{"compound": "Hf2TlC", "space_group": "P63/mmc", "method": "DFT (r2SCAN)", "electronic density of states near the Fermi level (within about 0.2 eV) [states/eV per atom]": 0.246}
{"compound": "Co2Ag2Cu (11-20)", "space_group": "R3m, #160", "system": "8.0 Å film", "method": "DFT (PBEsol)", "electronic density of states near the Fermi level (within about 0.2 eV) [states/eV per atom]": 0.977, "maximum local spin moment [μ_B]": 1.837}
{"compound": "Hf2CoNi6", "system": "(001) film, about 12 Å thick (on the ordered crystal's own axes), with Pt for the outermost Ni", "method": "DFT (PBEsol)", "electronic density of states near the Fermi level (within about 0.2 eV) [states/eV per atom]": 1.000, "spin polarization P close to the Fermi level [%]": -20.51, "maximum local spin moment [μ_B]": 0.859}
{"compound": "YMn2B2 (100)", "space_group": "I4/mmm, #139", "system": "6.9 Å film", "method": "mBEEF", "electronic density of states near the Fermi level (within about 0.2 eV) [states/eV per atom]": 0.654, "spin polarization P close to the Fermi level [%]": -36.45, "maximum local spin moment [μ_B]": 3.424}
{"compound": "MgIn8", "space_group": "I4/mmm, #139", "method": "r2SCAN+SOC", "remark": "doubtful", "electronic density of states near the Fermi level (within about 0.2 eV) [states/eV per atom]": 0.386}
{"compound": "Nb5AlSn2 (101)", "space_group": "I4/mcm, #140", "system": "4.6 Å film", "method": "HISS", "electronic density of states near the Fermi level (within about 0.2 eV) [states/eV per atom]": 0.568}
{"compound": "Cr3Mn4 (001)", "space_group": "I4/mmm, #139", "system": "9.7 Å film", "method": "DFT (r2SCAN)", "electronic density of states near the Fermi level (within about 0.2 eV) [states/eV per atom]": 1.027}
{"compound": "TiWB2 (010)", "space_group": "Pmc21, #26", "system": "4.5 Å film", "method": "BLYP", "electronic density of states near the Fermi level (within about 0.2 eV) [states/eV per atom]": 0.586}
{"compound": "Sc8Te (10-10)", "space_group": "P-62m, #189", "system": "7.2 Å film", "method": "hybrid DFT (HSE06)", "electronic density of states near the Fermi level (within about 0.2 eV) [states/eV per atom]": 0.843}
{"compound": "Zr3Ta2C5 (100)", "space_group": "C2/m, #12", "system": "9.3 Å film", "method": "DFT (PBEsol)", "electronic density of states near the Fermi level (within about 0.2 eV) [states/eV per atom]": 0.589}
{"compound": "MgMnZn6", "space_group": "Amm2", "method": "DFT (r2SCAN)", "electronic density of states near the Fermi level (within about 0.2 eV) [states/eV per atom]": 0.299, "spin polarization P close to the Fermi level [%]": -23.55, "maximum local spin moment [μ_B]": 3.503}
{"compound": "AgSn4 (101)", "space_group": "P4/nbm, #125", "system": "8.8 Å film", "method": "hybrid DFT (HSE06)", "remark": "doubtful", "electronic density of states near the Fermi level (within about 0.2 eV) [states/eV per atom]": 0.304}
{"compound": "Ag9Cu (110)", "space_group": "P4/m, #83", "system": "13.5 Å film", "method": "DFT (LDA)", "electronic density of states near the Fermi level (within about 0.2 eV) [states/eV per atom]": 0.288}
{"compound": "NbV2C", "space_group": "Cmcm, #63", "method": "DFT (r2SCAN)", "electronic density of states near the Fermi level (within about 0.2 eV) [states/eV per atom]": 0.458}
{"compound": "TiNi2Cu (100)", "space_group": "Pmmn, #59", "system": "6.3 Å film", "method": "DFT (PBEsol)", "electronic density of states near the Fermi level (within about 0.2 eV) [states/eV per atom]": 0.424}
{"compound": "CaCuZnAl", "space_group": "R3m", "system": "(11-20) surface, 8.5 Å film", "method": "hybrid DFT (HSE06)", "electronic density of states near the Fermi level (within about 0.2 eV) [states/eV per atom]": 0.398}
{"compound": "TiW2CrN2", "space_group": "P4mm, #99", "method": "hybrid DFT (HSE06)", "electronic density of states near the Fermi level (within about 0.2 eV) [states/eV per atom]": 0.218}
{"compound": "Zr3Mn3Ge2Si", "system": "(10-10)-cut slab, about 11 Å thick (on the ordered crystal's own axes), with Pb for the outermost Ge", "method": "hybrid DFT (HSE06)", "electronic density of states near the Fermi level (within about 0.2 eV) [states/eV per atom]": 0.373, "spin polarization P close to the Fermi level [%]": -15.37, "maximum local spin moment [μ_B]": 3.693}
{"compound": "TaVCrC2", "space_group": "R3m, #160", "method": "HISS", "electronic density of states near the Fermi level (within about 0.2 eV) [states/eV per atom]": 0.525}
{"compound": "Ca2W2N5 (001)", "space_group": "C2/m, #12", "system": "22.8 Å film", "method": "optB88-vdW", "electronic density of states near the Fermi level (within about 0.2 eV) [states/eV per atom]": 0.269}
{"compound": "Rh4Pt (100)", "space_group": "I4/m, #87", "system": "9.0 Å film", "method": "hybrid DFT (HSE06)", "electronic density of states near the Fermi level (within about 0.2 eV) [states/eV per atom]": 0.964}
{"compound": "HfPtSe3Te", "space_group": "Cm, #8", "system": "two-dimensional (2D) nanosheet, 1 layer", "method": "rVV10", "electronic density of states near the Fermi level (within about 0.2 eV) [states/eV per atom]": 0.294}
{"compound": "ThSi2", "space_group": "P6/mmm", "system": "(10-11) surface, 10.7 Å film", "method": "hybrid DFT (HSE06)", "remark": "doubtful", "electronic density of states near the Fermi level (within about 0.2 eV) [states/eV per atom]": 0.504}
{"compound": "Au6Cu3Ga2", "space_group": "P-1", "system": "(100) surface, 13.7 Å film", "method": "DFT (r2SCAN)", "remark": "doubtful: the cells may differ in a second way, such as a distortion that only some of them made, so their differences needn't come from the stated change", "electronic density of states near the Fermi level (within about 0.2 eV) [states/eV per atom]": 0.320}
{"compound": "TiW2NbO8", "system": "(010)-cut slab, about 10 Å thick (on the ordered crystal's own axes)", "method": "hybrid DFT (HSE06)", "electronic density of states near the Fermi level (within about 0.2 eV) [states/eV per atom]": 0.294}
{"compound": "Sc3Ru2Co", "space_group": "P4/mmm", "method": "DFT (r2SCAN)", "electronic density of states near the Fermi level (within about 0.2 eV) [states/eV per atom]": 0.560}
{"compound": "MgIrP (010)", "space_group": "P21/c, #14", "system": "10.3 Å film", "method": "DFT (PBEsol)", "electronic density of states near the Fermi level (within about 0.2 eV) [states/eV per atom]": 0.377}
{"compound": "ScZr4Cu", "space_group": "P4/mmm, #123", "method": "hybrid DFT (HSE06)", "electronic density of states near the Fermi level (within about 0.2 eV) [states/eV per atom]": 0.948}
{"compound": "MgRh2Ni", "space_group": "I-4m2", "system": "(100) surface, 3.7 Å film", "method": "DFT (PBEsol)", "electronic density of states near the Fermi level (within about 0.2 eV) [states/eV per atom]": 1.588}
{"compound": "PtPd5Cu6 (010)", "space_group": "Cmmm, #65", "system": "18.9 Å film", "method": "DFT (r2SCAN)", "remark": "doubtful", "electronic density of states near the Fermi level (within about 0.2 eV) [states/eV per atom]": 0.994}
{"compound": "DyAgSn (10-10)", "space_group": "P63mc, #186", "system": "4.1 Å film", "method": "DFT (PBEsol)", "remark": "doubtful", "electronic density of states near the Fermi level (within about 0.2 eV) [states/eV per atom]": 3.311}
{"compound": "MnFe3", "space_group": "P4/mmm, #123", "method": "DFT (PBEsol)", "electronic density of states near the Fermi level (within about 0.2 eV) [states/eV per atom]": 1.028, "mean Fermi velocity ⟨v_F⟩ [10⁵ m/s]": 2.515, "spin polarization P close to the Fermi level [%]": 42.18, "maximum local spin moment [μ_B]": 2.294}